{"formula": "trigonal In₄TeSe₂S", "sg": "P3m1", "case": "ordered, space group P3m1, 25% unlike pairs", "xc": "PET-OMat-S+D3(BJ) (machine-learned potential)", "energy relative to the P3m1 ordering with 0% unlike pairs [meV/atom]": -0.100}